Computed values

VCoPt (space group Cmcm) | r2SCAN | absolute value of the spin moment μS at the V site (SOC included): 1.32 μ_B | absolute value of the spin moment μS at the Co site (SOC included): 1.74 μ_B